Computed values

- Pt2Cu3 in R-3m: HSE06 density of states within about 0.2 eV of the Fermi energy 0.324 states/eV per atom
- HfVCr2N2 in Amm2, at the lattice parameters of HfVMo2N2: PBEsol density of states within about 0.2 eV of the Fermi energy 0.855 states/eV per atom, spin polarization P close to the Fermi level 1.55 %, maximum spin magnetic moment on a single atom 1.459 μB
- tungsten(IV) oxydichloride in C2/m, at 3 gigapascals: r2SCAN+rVV10 density of states within about 0.2 eV of the Fermi energy 0.233 states/eV per atom
- ordered Sn0.5Ge0.5 in P6_3mc: AM05 density of states within about 0.2 eV of the Fermi energy 0.038 states/eV per atom
- Hf4TiW in Amm2: r2SCAN density of states within about 0.2 eV of the Fermi energy 1.089 states/eV per atom
- TaAu2 in Immm: vdW-DF3-opt1 density of states within about 0.2 eV of the Fermi energy 0.441 states/eV per atom, ⟨v_F⟩ 4.589 10⁵ m/s
- Zr2TiWN4 in C2/m, -1.5% biaxial strain in the (100) plane: PBEsol density of states within about 0.2 eV of the Fermi energy 0.350 states/eV per atom, E(ε) − E(0) 6.789 meV per atom, direction-averaged in-plane stress σ_ip (positive for tension) -6.739 GPa
- Sb2AsTe in R-3m, at the lattice parameters of Bi2AsTe: r2SCAN (remark: doubtful) density of states within about 0.2 eV of the Fermi energy 0.658 states/eV per atom, ⟨v_F⟩ 9.023 10⁵ m/s
- dinickel trisulfide in R-3, at the lattice parameters of Ni2Se3: PBEsol density of states within about 0.2 eV of the Fermi energy 0.622 states/eV per atom
- Co2RhNi2Al5 in Amm2, +0.5% biaxial strain parallel to (010): PBEsol density of states within about 0.2 eV of the Fermi energy 0.535 states/eV per atom, E(ε) − E(0) 0.735 meV per atom, direction-averaged in-plane stress σ_ip (positive for tension) 1.887 GPa
- Nb2RuCo3 in R-3m, under biaxial strain of +3% in the (0001) plane, other dimensions fixed: rMS-RPBEl density of states within about 0.2 eV of the Fermi energy 1.546 states/eV per atom
- Ta8Pt in I4/mmm: BLYP density of states within about 0.2 eV of the Fermi energy 0.773 states/eV per atom